Crystal & Case & Functional & Remark & Result \\
\hline
the reaction BH3* → BH2* + H* on Rh(111) precovered with 23.8 B per nm² & 1.01 nm² cell & harmonic transition-state theory on optB88-vdW//rev-vdW-DF2 & the same calculation in rev-vdW-DF2 missed its lab check on clean surfaces' barriers; the layer has a lower arrangement that the search missed; the surface itself rearranges; counts from the reactant's rearranged layer; the top may be too high, as its layer is in a higher form than the reactant's & log10 of the reactive sticking coefficient at 300 °C 0.0 \\
reaction Mo(CH2CHCH2)Cp(CO)2* → Mo(CH2CHCH)Cp(CO)2* + H* on Mo(110) precovered with 11.4 H per nm² & lateral cell area: 1.75 nm² & harmonic transition-state theory on r2SCAN+rVV10//rev-vdW-DF2 & the same calculation in rev-vdW-DF2 missed its lab check on clean surfaces' barriers; may be too fast, as any rise to the separated fragments isn't counted & log10 of the probability of reaction per impinging gas molecule at 300 °C, provided the layer does not block it 0.0 \\
the reaction Ru(EtCp)(dmpd)* → Ru(cyclo[C(CHCH3)CHCHCHCH])(dmpd)* + H* on Ru(0001) precovered with 5.0 H per nm² & 1.59 nm² cell, dmpd: 2,4-dimethylpentadienyl & harmonic transition-state theory on optB88-vdW//rev-vdW-DF2 & the same calculation in rev-vdW-DF2 missed its lab check on clean surfaces' barriers; the search may have missed a lower arrangement of the layer; any barrier to entering the layer is left out; may be too fast, as any rise to the separated fragments isn't counted & log10 of the probability of reaction per impinging gas molecule at 300 °C, provided the layer does not block it 0.0 \\
the reaction Rh(acac)3* → Rh(acac)2* + acac* on Si-terminated MnP-type RhSi(011) (axes b < a < c) precovered with 2.5 N(CH3)2 per nm² & 1.58 nm² cell, acac: acetylacetonate & harmonic transition-state theory on rev-vdW-DF2 & this method missed its lab check on clean surfaces' barriers; a lower path may have been missed; any barrier to entering the layer is left out; may be too fast, as any rise to the separated fragments isn't counted & log10 of the probability of reaction per impinging gas molecule at 300 °C, provided the layer does not block it -9.6 \\
reaction Cu(acac)2* → Cu(acac)* + acac* on Al-terminated θ-CuAl2(001) precovered with 1.6 acac per nm² & 1.83 nm² cell, acac: acetylacetonate & harmonic transition-state theory on rev-vdW-DF2 & this method missed its lab check on clean surfaces' barriers; the barrier may be far too high, as the path may not begin at the reactant's lowest pose; the saddle has no imaginary mode on a rigid slab; the surface itself rearranges; may be too fast, as any rise to the separated fragments isn't counted & log10 of the probability of reaction per impinging gas molecule at 300 °C, provided the layer does not block it 0.0 \\
Si$_2$H$_6$(ads) → SiH$_3$SiH$_2$(ads) + H(ads) on acetylacetonate-covered Ir(111) (3.1 ligands/nm²) & 1.61 nm² cell, acac: acetylacetonate & harmonic transition-state theory on r2SCAN+rVV10//rev-vdW-DF2 & the same calculation in rev-vdW-DF2 missed its lab check on clean surfaces' barriers; the layer has a lower arrangement that the search missed; the barrier may be too high, as the path starts above the reactants' lowest state; the layer rearranges into a higher form than its reference, and a lower one may exist; the search may have missed a lower arrangement of the layer; the saddle is mainly another motion than the bond's breaking & log10 of the probability of reaction per impinging gas molecule at 300 °C, provided the layer does not block it -4.6 \\
reaction Ni(CO)4* → Ni(CO)3* + CO* on Al/Ni-terminated NiAl(110) precovered with 4.3 CO per nm² & lateral cell area: 0.94 nm² & harmonic transition-state theory on optB88-vdW//rev-vdW-DF2 & the same calculation in rev-vdW-DF2 missed its lab check on clean surfaces' barriers; any barrier to entering the layer is left out; may be too fast, as any rise to the separated fragments isn't counted & log10 of the probability of reaction per impinging gas molecule at 300 °C, provided the layer does not block it -1.6 \\
Cl transfer to the surface (MoOCl$_4$* → MoOCl$_3$* + Cl*) on the Si-terminated (112) slab of tetragonal MoSi$_2$ with a preadsorbed O layer of 12.1 atoms nm⁻² & lateral cell area: 1.24 nm² & harmonic transition-state theory on r2SCAN+rVV10//rev-vdW-DF2 & the same calculation in rev-vdW-DF2 missed its lab check on clean surfaces' barriers; the layer has a lower arrangement that the search missed; the surface itself rearranges; may include a further rebuilding of the surface; any barrier to entering the layer is left out & log10 of the probability of reaction per impinging gas molecule at 300 °C, provided the layer does not block it 0.0 \\